Relaxed structures from a DFT study of interstitial Si near the interface of HfO2/SiO2 on Si(001)

They can include metastable forms and reference structures, such as a clean host or a free molecule. Learned potentials proposed many of the starting structures, and made any amorphous part.

A periodic cell (H4Hf33O130Si123), relaxed in r2SCAN:
290
Lattice="10.8885 0 0 0 10.8885 0 1.0762 -0.3654 37.9438" pbc="T T T"
O 2.888 2.711 0.139
O 8.346 8.086 0.203
Si 4.059 3.845 0.286
Si 9.485 9.246 0.274
Si 1.621 1.718 0.407
Si 2.03 7.027 0.356
Si 4.134 9.365 0.404
Si 7.219 6.952 0.496
Si 7.532 1.778 0.572
Si 9.206 3.555 0.6
Si 0.273 8.122 1.534
Si 2.856 0.03 1.596
Si 8.509 -0.001 1.714
Si 5.7 2.766 1.651
Si 3.051 5.446 1.712
Si 5.658 8.178 1.74
Si 0.13 2.744 1.846
Si 8.333 5.361 1.788
Si 4.301 1.353 2.963
Si 9.816 6.766 2.985
Si 1.564 9.506 2.984
Si 7.064 9.549 3.042
Si 1.59 4.134 3.061
Si 4.371 6.781 3.119
Si 9.816 1.27 3.186
Si 6.958 4.08 3.155
Si 5.659 0.003 4.373
Si 2.959 2.711 4.363
Si 8.381 2.679 4.431
Si 0.244 5.463 4.43
Si 8.437 8.138 4.356
Si 2.944 8.165 4.375
Si 5.675 5.443 4.524
Si 0.291 10.808 4.48
Si 1.642 1.341 5.775
Si 7.015 1.333 5.77
Si 4.285 4.052 5.788
Si 9.768 4.06 5.764
Si 1.603 6.816 5.768
Si 7.093 6.807 5.792
Si 4.32 9.514 5.751
Si 9.771 9.466 5.781
Si 2.987 -0.014 7.146
Si 8.398 -0.037 7.097
Si 0.249 2.694 7.118
Si 5.67 2.699 7.124
Si 2.945 5.441 7.12
Si 8.427 5.416 7.149
Si 0.243 8.126 7.149
Si 5.698 8.161 7.123
Si 4.351 1.347 8.51
Si 9.756 1.32 8.46
Si 7.038 4.045 8.483
Si 1.6 4.078 8.474
Si 4.333 6.776 8.476
Si 9.784 6.769 8.52
Si 1.611 9.492 8.484
Si 7.067 9.513 8.488
Si 11.1 -0.061 9.815
Si 2.989 2.748 9.823
Si 8.385 2.662 9.834
Si 5.686 5.409 9.841
Si 2.992 8.145 9.845
Si 5.732 -0.009 9.85
Si 11.136 5.4 9.867
Si 8.412 8.142 9.857
Si 1.601 1.339 11.064
Si 9.729 4.029 11.175
Si 1.626 6.775 11.197
Si 7.035 6.777 11.194
Si 4.395 9.507 11.185
Si 7.067 1.314 11.274
Si 4.356 4.068 11.252
Si 9.755 9.492 11.25
Si 3.01 0.055 12.399
Si 11.096 2.602 12.431
Si 8.383 5.409 12.537
Si 5.714 2.69 12.636
Si 3.003 5.471 12.587
Si 5.734 8.147 12.599
Si 11.157 8.123 12.564
Si 8.38 -0.087 12.676
Si 1.577 3.985 13.696
Si 1.719 9.555 13.734
Si 4.327 1.286 13.933
Si 9.819 1.265 13.935
Si 9.784 6.737 13.899
Si 7.057 4.081 13.993
Si 4.306 6.887 14.004
Si 7.07 9.425 14.131
Si 2.651 2.469 15.079
Si 10.981 5.107 15.061
Si 0.601 0.113 15.16
Si 8.746 2.919 15.177
Si 3.38 8.759 15.18
Si 5.183 10.373 15.208
Si 5.88 5.719 15.264
Si 8.292 7.753 15.419
O 1.605 1.324 15.599
O 9.888 4.006 15.668
O 7.088 6.706 15.766
H 0.898 5.725 16.139
O 3.001 3.286 16.439
O 8.132 2.187 16.504
H 5.44 -0.107 16.619
O 5.069 5.334 16.625
O 11.274 10.175 16.569
O 2.664 8.699 16.682
O 9.037 7.959 16.882
Si 1.394 9.295 17.509
O 6.568 3.696 17.932
O 10.133 5.726 17.926
Si 7.834 2.702 18.009
Si 2.627 3.297 18.009
Si 5.317 4.706 18.085
Si 9.963 7.333 18.057
O 0.532 8.04 18.058
O 1.113 3.874 18.272
O 9.257 3.313 18.545
O 2.71 1.797 18.587
O 3.886 4.132 18.631
Si 10.504 4.357 18.725
O 1.943 10.166 18.764
O 7.299 1.5 18.919
O 5.842 5.795 19.166
O 9.335 7.568 19.546
Si 2.1 0.68 19.571
O 6.582 10.049 19.895
O 0.622 1.206 20.008
O 9.091 0.284 20.25
Si 7.471 0.491 20.16
O 10.528 4.656 20.325
Si 6.221 5.484 20.712
O 3.019 0.53 20.887
O 7.526 4.533 20.924
Si 10.29 1.01 21.02
Si 10.017 7.33 20.999
O 2.433 5.448 21.072
O 4.985 4.632 21.319
O 6.386 6.948 21.408
Hf 5.812 9.031 21.393
O 7.019 1.095 21.586
Si 1.032 6.113 21.59
O 3.977 8.177 21.591
O 9.945 2.408 21.846
O 10.124 8.7 21.824
Hf 9.239 4.342 21.863
Si 3.532 4.586 21.941
O 9.047 6.438 22.01
O 2.893 3.134 22.255
O 10.691 0.203 22.364
O 1.561 7.487 22.401
O 7.35 9.045 22.558
Hf 3.225 0.949 22.809
O 11.345 5.089 22.81
Si 2.925 8.274 22.757
O 4.973 10.353 22.838
O 2.253 9.786 23.035
Hf 7.475 7.175 23.289
Hf 11.166 9.299 23.35
Hf 6.606 0.806 23.508
O 4.913 1.961 23.539
O 3.55 5.134 23.514
O 1.521 1.74 23.614
O 6.633 5.275 23.76
Hf 10.357 1.603 23.933
O 8.329 2.018 23.935
O 9.055 4.55 23.944
Hf 1.842 3.821 24.111
O 3.339 7.776 24.261
O 5.834 7.696 24.357
O 11.326 7.834 24.741
O 10.55 -0.209 24.781
Hf 10.332 5.954 24.831
O 8.761 7.411 24.804
Hf 4.989 5.928 24.889
Hf 4.792 9.43 24.913
O 6.686 10.202 24.872
Hf 7.424 3.661 24.988
O 3.654 0.304 25.092
O 11.028 3.148 25.162
O 1.355 5.522 25.332
O 6.542 1.702 25.543
Hf 4.527 2.211 25.619
O 5.451 4.026 25.611
O 2.718 3.113 25.732
Hf 2.083 7.403 26.076
O 3.712 6.034 26.443
O 6.728 6.214 26.361
O 3.64 8.743 26.527
O 8.704 9.737 26.633
O 9.77 5.948 26.68
Hf 8.336 7.634 26.85
Hf 6.788 -0.228 26.851
O 7.883 3.736 26.907
Hf 10.57 10.491 26.879
O 1.599 0.798 26.965
O 9.972 1.553 27.005
O 1.101 9.053 26.962
Hf 0.972 2.684 27.128
Hf 3.373 10.563 27.299
O 4.602 1.389 27.434
O 6.66 8.69 27.542
Hf 6.579 5.068 27.967
O 1.848 6.843 28.097
O 10.404 3.903 28.232
O 9.9 7.846 28.182
O 7.217 1.175 28.321
O 2.311 3.683 28.285
Hf 8.868 2.517 28.386
O 4.937 3.887 28.429
Hf 3.341 5.452 28.436
O 8.027 6.198 28.698
O 5.136 6.444 28.845
Hf 9.97 5.825 28.864
O 10.485 10.35 28.923
Hf 11.619 8.499 29.037
O 4.944 10.235 28.956
Hf 5.588 2.149 29.13
O 2.433 9.814 29.061
Hf 5.711 8.315 29.283
O 0.903 1.863 29.408
O 7.319 3.543 29.427
O 3.833 1.505 29.98
Hf 2.351 2.935 30.229
O 11.101 6.877 30.206
O 9.24 1.909 30.292
O 2.875 5.064 30.339
O 7.303 8.345 30.348
Hf 3.54 10.372 30.53
Hf 10.847 0.491 30.623
O 9.55 4.668 30.788
O 4.508 8.63 30.943
O 11.61 9.363 30.966
O 5.853 2.579 31.243
Hf 7.924 3.263 31.426
O 1.96 0.856 31.601
O 1.064 3.688 31.678
Si 7.655 8.467 31.911
Si 10.589 4.494 32.007
O 3.497 3.387 32.094
O 7.094 4.974 32.085
O 2.411 7.234 32.216
Hf 11.096 7.849 32.186
O 9.108 7.872 32.185
O 9.855 0.188 32.345
O 7.43 10.014 32.314
Hf 2.526 5.207 32.437
Si 4.837 2.618 32.525
O 7.751 1.75 32.685
O 11.236 5.8 32.688
O 3.171 9.851 32.72
O 6.474 7.632 32.756
O 4.273 1.127 32.902
O 4.722 5.964 32.921
Si 8.371 0.293 32.959
Si 2.752 0.498 33.007
Hf 4.052 7.978 32.96
O 9.758 3.575 33.093
Si 6.373 5.977 33.089
O 5.44 3.334 33.863
O 11.173 8.726 33.96
O 1.917 0.819 34.312
O 2.456 5.211 34.403
O 7.164 5.875 34.516
O 8.219 0.068 34.574
Si 9.97 3.437 34.755
O 3.411 7.631 34.817
O 11.502 2.904 35.099
O 8.787 2.502 35.298
O 3.48 2.568 35.345
O 9.609 4.913 35.292
O 9.252 7.466 35.267
Si 5.107 2.819 35.388
Si 2.447 6.454 35.432
Si 10.752 8.13 35.387
Si 1.953 1.98 35.453
Si 8.464 6.067 35.482
Si 7.79 1.245 35.589
O 6.182 1.586 35.553
O 11.825 6.97 35.736
O 5.442 3.825 36.631
O 10.818 9.213 36.626
O 1.874 1.266 36.908
O 2.882 5.876 36.893
O 7.848 5.99 36.984
O 8.14 0.763 37.082
H 5.864 9.567 37.137
H 10.766 3.62 37.217
O 4.13 7.862 37.874

A periodic cell (H4Hf33O130Si123), relaxed in r2SCAN:
290
Lattice="10.8885 0 0 0 10.8885 0 1.0762 -0.3654 37.9438" pbc="T T T"
O 2.859 2.728 0.137
O 8.319 8.109 0.197
Si 4.039 3.853 0.276
Si 9.466 9.261 0.266
Si 1.597 1.73 0.411
Si 2.01 7.041 0.361
Si 4.106 9.385 0.408
Si 7.203 6.964 0.49
Si 7.514 1.792 0.562
Si 9.185 3.573 0.596
Si 0.247 8.136 1.534
Si 2.829 0.047 1.605
Si 5.677 2.775 1.643
Si 8.486 0.015 1.71
Si 3.032 5.458 1.71
Si 5.633 8.19 1.733
Si 0.103 2.76 1.846
Si 8.31 5.377 1.79
Si 4.272 1.373 2.967
Si 9.786 6.787 2.99
Si 1.531 9.524 2.988
Si 7.033 9.568 3.038
Si 1.562 4.154 3.061
Si 4.342 6.8 3.12
Si 9.785 1.291 3.188
Si 6.927 4.097 3.151
Si 5.627 0.021 4.375
Si 2.927 2.733 4.367
Si 8.347 2.7 4.434
Si 0.213 5.483 4.434
Si 2.911 8.183 4.378
Si 8.402 8.159 4.359
Si 5.644 5.46 4.525
Si 0.256 10.829 4.484
Si 1.604 1.365 5.779
Si 6.977 1.357 5.775
Si 4.248 4.075 5.793
Si 9.73 4.085 5.768
Si 1.565 6.84 5.776
Si 7.055 6.83 5.795
Si 4.282 9.537 5.756
Si 9.731 9.492 5.787
Si 8.357 -0.011 7.106
Si 0.209 2.719 7.124
Si 5.631 2.723 7.132
Si 2.905 5.465 7.127
Si 5.657 8.182 7.129
Si 2.946 0.011 7.152
Si 8.387 5.442 7.156
Si 11.088 8.153 7.157
Si 4.306 1.373 8.518
Si 9.71 1.352 8.469
Si 1.555 4.107 8.483
Si 6.992 4.075 8.492
Si 4.288 6.802 8.486
Si 9.737 6.801 8.53
Si 1.563 9.523 8.494
Si 7.02 9.539 8.496
Si 11.048 -0.028 9.827
Si 8.34 2.697 9.845
Si 2.944 2.776 9.832
Si 5.684 0.015 9.861
Si 5.639 5.437 9.857
Si 11.089 5.433 9.876
Si 2.941 8.171 9.851
Si 8.358 8.17 9.872
Si 1.551 1.375 11.075
Si 9.677 4.074 11.19
Si 1.573 6.81 11.211
Si 6.979 6.809 11.217
Si 4.341 9.528 11.194
Si 7.016 1.348 11.279
Si 4.305 4.096 11.269
Si 9.695 9.529 11.264
Si 2.955 0.078 12.402
Si 11.05 2.65 12.44
Si 2.948 5.505 12.602
Si 8.33 5.45 12.565
Si 5.665 8.171 12.627
Si 11.097 8.161 12.574
Si 8.316 -0.047 12.693
Si 5.664 2.715 12.65
Si 1.518 4.036 13.724
Si 1.653 9.596 13.743
Si 4.267 1.304 13.934
Si 9.764 1.32 13.931
Si 9.719 6.801 13.928
Si 7 4.111 14.014
Si 4.234 6.909 14.043
Si 6.984 9.473 14.15
Si 2.609 2.504 15.074
Si 10.92 5.175 15.085
Si 0.537 0.173 15.158
Si 8.706 2.968 15.191
Si 3.265 8.766 15.219
Si 5.081 10.391 15.242
Si 5.826 5.743 15.296
Si 8.212 7.826 15.442
O 1.55 1.375 15.603
O 9.827 4.075 15.694
O 7.032 6.746 15.751
H 0.812 5.802 16.175
O 3.023 3.288 16.435
O 8.132 2.205 16.518
H 5.355 -0.068 16.644
O 11.182 10.252 16.567
O 5.094 5.364 16.701
O 2.474 8.649 16.684
O 8.877 8.067 16.932
Si 1.262 9.352 17.528
Si 7.834 2.698 18.029
Si 2.576 3.353 17.987
O 6.492 3.591 17.976
O 9.989 5.882 18.014
O 1.055 3.967 18.123
Si 5.302 4.673 18.138
Si 9.756 7.484 18.172
O 11.183 8.235 18.177
O 9.223 3.406 18.543
O 2.639 1.882 18.637
O 3.831 4.175 18.634
Si 10.474 4.468 18.67
O 1.936 10.231 18.713
O 7.379 1.434 18.915
O 5.887 5.671 19.277
Si 2.052 0.713 19.572
O 8.985 7.764 19.6
O 11.44 1.201 19.976
O 6.547 10.036 20.071
Si 7.463 0.492 20.211
O 9.066 0.187 20.35
O 10.684 4.727 20.251
Si 1.852 6.589 20.638
Si 6.336 5.287 20.791
O 2.935 0.515 20.911
Si 10.272 0.996 21.038
O 7.749 4.544 21.025
O 2.866 5.378 21.047
Si 9.174 7.962 21.195
O 5.21 4.271 21.39
O 6.389 6.733 21.544
Hf 5.944 8.87 21.528
O 7.06 1.207 21.595
O 4.068 8.179 21.57
O 10.492 8.746 21.577
O 9.943 2.398 21.846
Hf 9.597 4.426 21.828
Si 3.739 4.402 21.987
O 9.27 6.535 22.016
O 7.924 8.613 22.071
O 2.907 3.04 22.228
O 1.709 7.324 22.191
O 10.725 0.215 22.382
Si 2.984 8.155 22.735
Hf 3.208 0.953 22.821
O 5.204 10.315 22.791
O 11.222 4.74 23.091
O 2.333 9.673 23.061
Hf 11.237 9.308 23.298
Hf 7.619 6.658 23.367
Hf 6.621 0.965 23.501
O 4.866 1.983 23.59
O 3.666 4.954 23.557
O 1.544 1.704 23.654
O 6.428 5.054 23.759
Hf 10.384 1.607 23.965
O 8.373 2.125 23.983
O 8.825 4.896 23.962
Hf 1.848 3.827 24.081
O 5.987 7.687 24.1
O 3.459 7.594 24.201
O 11.469 7.832 24.663
O 6.879 10.243 24.686
O 10.587 -0.238 24.759
Hf 10.46 5.983 24.753
O 8.841 7.467 24.763
Hf 4.963 9.416 24.825
Hf 4.98 5.966 24.882
O 3.71 0.229 25.029
Hf 7.422 3.691 25.037
O 11.015 3.111 25.222
O 1.457 5.517 25.349
O 6.536 1.709 25.555
Hf 4.514 2.239 25.696
O 2.694 3.06 25.77
O 5.468 4.041 25.802
Hf 2.177 7.37 26.068
O 6.782 6.21 26.246
O 3.75 8.724 26.391
O 3.772 6.024 26.468
O 9.869 5.959 26.621
O 8.774 9.689 26.561
Hf 6.952 -0.238 26.709
Hf 8.404 7.597 26.794
O 1.542 0.799 26.861
O 7.946 3.76 26.92
O 1.285 9.129 26.917
Hf 10.603 10.469 26.862
O 9.956 1.496 27.014
Hf 0.968 2.718 27.137
Hf 3.175 10.513 27.097
O 4.479 1.262 27.449
O 6.725 8.728 27.535
Hf 6.562 5.025 27.916
O 1.952 6.888 28.093
O 10.02 7.868 28.095
O 7.241 1.171 28.198
O 10.413 3.898 28.209
O 2.297 3.753 28.287
Hf 8.871 2.5 28.383
O 4.947 3.822 28.475
Hf 3.418 5.465 28.482
O 8.073 6.18 28.578
Hf 10.008 5.83 28.804
O 5.228 6.467 28.804
O 10.597 10.329 28.902
Hf 0.836 8.497 29.028
O 2.66 9.791 28.998
Hf 5.584 1.999 29.14
Hf 5.817 8.379 29.315
O 0.937 1.859 29.361
O 7.32 3.508 29.408
O 5.341 10.447 29.416
O 3.789 1.54 29.994
Hf 2.361 2.963 30.204
O 11.126 6.891 30.166
O 9.273 1.886 30.274
O 2.913 5.098 30.36
O 7.386 8.229 30.372
Hf 10.9 0.488 30.614
Hf 3.672 10.387 30.554
O 9.554 4.67 30.754
O 4.495 8.528 30.907
O 11.705 9.353 30.935
O 5.861 2.542 31.229
Hf 7.926 3.249 31.399
O 1.941 0.847 31.614
O 1.064 3.693 31.653
Si 7.703 8.415 31.941
Si 10.587 4.499 31.978
O 3.499 3.385 32.086
O 7.096 4.946 32.079
O 2.413 7.218 32.236
O 9.158 7.84 32.22
Hf 11.147 7.851 32.175
O 9.876 0.138 32.309
O 7.46 9.968 32.306
Si 4.837 2.604 32.502
Hf 2.524 5.191 32.453
O 7.783 1.719 32.643
O 11.242 5.8 32.664
O 3.215 9.836 32.707
O 6.502 7.601 32.77
Si 8.395 0.263 32.932
O 4.268 1.111 32.865
O 4.735 5.942 32.933
Hf 4.074 7.954 32.945
Si 2.748 0.473 32.998
O 9.763 3.579 33.07
Si 6.384 5.945 33.094
O 5.442 3.31 33.845
O 11.195 8.727 33.951
O 1.931 0.776 34.321
O 2.453 5.204 34.415
O 7.184 5.839 34.514
O 8.241 0.063 34.553
Si 9.979 3.431 34.731
O 3.428 7.62 34.808
O 11.506 2.881 35.073
O 3.483 2.542 35.33
O 8.785 2.503 35.265
O 9.633 4.906 35.283
O 9.264 7.458 35.256
Si 1.955 1.957 35.443
Si 5.109 2.8 35.373
Si 2.456 6.457 35.434
Si 10.759 8.134 35.377
O 6.19 1.571 35.533
Si 8.484 6.055 35.477
Si 7.801 1.24 35.566
O 11.836 6.981 35.736
O 5.434 3.809 36.617
O 10.808 9.219 36.617
O 1.86 1.267 36.908
O 2.882 5.883 36.898
O 7.861 5.985 36.977
O 8.149 0.773 37.064
H 5.833 9.591 37.142
H 10.749 3.633 37.212
O 4.098 7.886 37.878

A periodic cell (H4Hf33O130Si123), relaxed in r2SCAN:
290
Lattice="10.8885 0 0 0 10.8885 0 1.0762 -0.3654 37.9438" pbc="T T T"
O 2.854 2.746 0.139
O 8.317 8.129 0.188
Si 9.466 9.278 0.248
Si 4.039 3.865 0.275
Si 1.596 1.743 0.412
Si 2.01 7.061 0.372
Si 4.106 9.403 0.406
Si 7.205 6.98 0.482
Si 7.518 1.807 0.563
Si 9.186 3.591 0.593
Si 0.245 8.16 1.531
Si 2.831 0.066 1.606
Si 5.679 2.793 1.642
Si 8.493 0.031 1.706
Si 3.038 5.477 1.712
Si 5.636 8.208 1.727
Si 0.105 2.779 1.843
Si 8.313 5.397 1.786
Si 4.273 1.394 2.966
Si 9.786 6.81 2.986
Si 1.529 9.546 2.988
Si 7.035 9.588 3.032
Si 6.928 4.119 3.147
Si 1.563 4.175 3.058
Si 4.346 6.822 3.119
Si 9.786 1.311 3.185
Si 5.63 0.042 4.371
Si 8.348 2.722 4.43
Si 2.929 2.756 4.365
Si 0.215 5.507 4.429
Si 2.912 8.206 4.375
Si 8.403 8.182 4.356
Si 0.258 -0.035 4.484
Si 5.646 5.484 4.523
Si 1.605 1.392 5.778
Si 6.978 1.381 5.772
Si 4.248 4.101 5.791
Si 9.731 4.11 5.764
Si 1.565 6.865 5.772
Si 7.056 6.855 5.794
Si 9.731 9.517 5.783
Si 4.282 9.562 5.752
Si 2.948 0.038 7.149
Si 8.357 0.014 7.104
Si 0.21 2.748 7.121
Si 5.632 2.749 7.127
Si 2.905 5.491 7.124
Si 5.658 8.21 7.126
Si 8.389 5.469 7.152
Si 11.088 8.179 7.152
Si 4.307 1.403 8.514
Si 9.71 1.381 8.464
Si 1.553 4.138 8.483
Si 6.993 4.104 8.488
Si 4.287 6.831 8.481
Si 9.736 6.83 8.527
Si 1.562 9.552 8.487
Si 7.019 9.567 8.496
Si 11.049 0.002 9.82
Si 8.341 2.727 9.84
Si 2.947 2.808 9.829
Si 2.942 8.203 9.844
Si 5.684 0.047 9.86
Si 5.638 5.467 9.852
Si 11.087 5.467 9.877
Si 8.356 8.196 9.871
Si 1.552 1.406 11.066
Si 9.672 4.107 11.188
Si 1.575 6.847 11.206
Si 6.974 6.836 11.218
Si 4.338 9.562 11.189
Si 7.015 1.385 11.276
Si 4.306 4.13 11.268
Si 9.695 9.561 11.255
Si 2.954 0.114 12.399
Si 11.056 2.687 12.427
Si 2.951 5.545 12.598
Si 8.316 5.471 12.571
Si 5.659 8.205 12.623
Si 11.1 8.2 12.567
Si 8.317 -0.013 12.682
Si 5.666 2.752 12.652
Si 1.522 4.072 13.714
Si 1.648 9.641 13.744
Si 4.268 1.34 13.929
Si 9.765 1.362 13.91
Si 9.719 6.831 13.905
Si 6.983 4.142 14.042
Si 4.226 6.952 14.047
Si 6.979 9.514 14.136
Si 0.539 0.239 15.145
Si 2.625 2.556 15.074
Si 10.916 5.205 15.066
Si 8.705 2.986 15.192
Si 3.258 8.815 15.222
Si 5.082 10.431 15.243
Si 5.811 5.796 15.32
Si 8.213 7.864 15.405
O 1.558 1.433 15.602
O 9.822 4.108 15.673
O 7.041 6.786 15.738
H 0.815 5.836 16.15
O 3.059 3.346 16.427
O 8.172 2.188 16.52
H 5.363 -0.028 16.642
O 11.171 10.332 16.564
O 5.075 5.493 16.744
O 2.453 8.72 16.686
O 8.898 8.109 16.89
Si 1.258 9.448 17.521
O 6.474 3.626 17.803
Si 7.837 2.775 17.995
Si 2.604 3.409 17.98
O 10.069 5.949 18.003
O 1.078 4.008 18.102
Si 5.316 4.712 18.132
Si 9.752 7.528 18.133
O 11.158 8.346 18.203
O 9.215 3.519 18.458
O 2.683 1.924 18.602
O 3.839 4.241 18.654
Si 10.5 4.51 18.654
O 1.913 10.293 18.739
O 7.4 1.638 19.03
O 5.989 5.591 19.311
Si 2.083 0.794 19.572
O 8.964 7.765 19.563
O 6.656 10.156 19.932
O 0.597 1.316 19.979
Si 7.535 0.588 20.237
O 10.675 4.689 20.242
O 9.142 0.267 20.303
O 4.322 8.15 20.363
Si 1.015 7.46 20.663
Si 6.407 5.234 20.832
O 2.942 0.592 20.919
Si 10.346 1.018 21.05
O 7.824 4.504 21.082
Si 9.132 7.934 21.164
Hf 5.929 8.887 21.241
O 10.673 8.509 21.399
O 5.294 4.228 21.471
O 6.463 6.712 21.552
O 7.164 1.173 21.688
O 3.406 5.984 21.656
Si 3.68 7.613 21.793
O 2.045 8.104 21.782
O 10.034 2.377 21.942
Hf 9.674 4.423 21.869
O 9.258 6.543 22.023
O 7.972 8.701 21.979
O 2.858 3.293 22.166
Si 3.897 4.532 22.198
O 10.802 0.098 22.311
O 5.243 10.343 22.571
Hf 3.241 1.042 22.826
O 11.306 4.879 23.108
Hf 0.768 9.335 23.246
Hf 7.592 6.647 23.384
O 2.581 9.988 23.391
Hf 6.565 0.843 23.551
O 1.561 1.801 23.581
O 4.934 2.028 23.594
O 3.834 4.694 23.856
O 6.492 5.032 23.852
Hf 10.43 1.532 23.981
O 8.424 1.973 24.035
O 8.89 4.852 23.968
Hf 1.868 3.847 24.11
O 5.991 7.634 24.138
Hf 4.487 9.099 24.18
O 3.471 7.257 24.394
O 11.559 7.78 24.495
O 10.755 10.57 24.733
Hf 10.464 6.012 24.762
O 8.823 7.453 24.796
O 6.308 10.138 24.855
Hf 7.501 3.603 25.037
Hf 5.034 5.955 25.025
O 3.739 0.397 25.078
O 11.019 3.078 25.202
O 1.409 5.476 25.485
O 6.586 1.665 25.553
Hf 4.553 2.225 25.747
O 2.707 3.016 25.836
O 5.609 4.013 25.949
Hf 2.269 7.298 26.025
O 3.836 8.855 26.202
O 6.757 6.266 26.353
O 8.661 9.778 26.495
O 3.812 5.957 26.606
O 9.829 5.987 26.636
Hf 6.874 10.628 26.736
O 1.458 0.8 26.849
Hf 8.341 7.581 26.798
O 1.302 9.105 26.841
Hf 10.571 10.43 26.829
O 8.019 3.748 26.919
Hf 3.062 10.515 26.948
O 9.934 1.467 26.979
Hf 0.964 2.741 27.132
O 4.699 0.938 27.383
O 6.585 8.807 27.568
Hf 6.535 4.919 27.911
O 9.999 7.935 28.044
O 2.038 6.935 28.147
O 7.295 1.113 28.182
O 10.414 3.899 28.201
O 2.278 3.77 28.321
Hf 8.904 2.472 28.379
O 4.936 3.668 28.48
Hf 3.416 5.466 28.556
O 8.053 6.161 28.578
Hf 9.975 5.834 28.775
O 5.267 6.382 28.897
O 2.731 9.779 28.905
O 10.632 10.336 28.873
Hf 0.864 8.49 28.985
Hf 5.623 1.876 29.202
O 0.927 1.858 29.358
O 7.328 3.445 29.407
Hf 5.798 8.331 29.386
O 5.424 10.471 29.64
O 3.757 1.506 29.92
O 11.093 6.91 30.126
Hf 2.362 2.944 30.214
O 9.286 1.856 30.279
O 2.902 5.065 30.424
O 7.402 8.21 30.38
Hf 3.634 10.363 30.535
Hf 10.914 0.475 30.599
O 9.556 4.64 30.745
O 4.421 8.465 30.885
O 0.893 9.34 30.896
O 5.864 2.493 31.246
Hf 7.939 3.223 31.402
O 1.959 0.836 31.61
O 1.058 3.648 31.681
Si 10.586 4.476 31.97
Si 7.724 8.385 31.952
O 3.5 3.343 32.104
O 7.086 4.911 32.077
Hf 11.17 7.839 32.144
O 9.178 7.807 32.216
O 9.896 0.092 32.296
O 2.402 7.18 32.26
O 7.481 9.931 32.337
Si 4.843 2.571 32.519
Hf 2.516 5.149 32.488
O 7.811 1.688 32.639
O 11.244 5.784 32.638
O 3.21 9.812 32.705
O 6.504 7.569 32.755
Si 8.421 0.234 32.937
O 4.278 1.079 32.882
Hf 4.061 7.927 32.95
Si 2.756 0.451 33.001
O 4.732 5.918 32.953
O 9.752 3.575 33.072
Si 6.383 5.917 33.093
O 5.454 3.289 33.851
O 11.203 8.707 33.929
O 1.933 0.764 34.319
O 2.441 5.185 34.45
O 7.193 5.821 34.508
O 8.272 0.058 34.562
Si 9.979 3.428 34.732
O 3.423 7.607 34.814
O 11.505 2.869 35.067
O 9.263 7.458 35.243
O 3.489 2.526 35.33
O 8.781 2.508 35.269
O 9.644 4.905 35.284
Si 1.956 1.946 35.44
Si 5.116 2.784 35.379
Si 2.447 6.452 35.45
Si 10.759 8.134 35.361
O 6.197 1.555 35.54
Si 8.49 6.051 35.471
Si 7.811 1.234 35.568
O 11.829 6.983 35.742
O 5.44 3.804 36.613
O 10.804 9.227 36.595
O 1.86 1.266 36.909
O 2.876 5.892 36.917
O 7.867 5.993 36.971
O 8.159 0.776 37.069
H 5.828 9.611 37.139
H 10.75 3.649 37.209
O 4.095 7.905 37.877
